* AgIrF5 (C2/c): r2SCAN largest sphere-integrated spin magnetic moment 0.47 μ_B, average spin splitting within 1 eV below the valence band maximum 0.023 eV, average spin splitting within 1 eV above the conduction band minimum 0.017 eV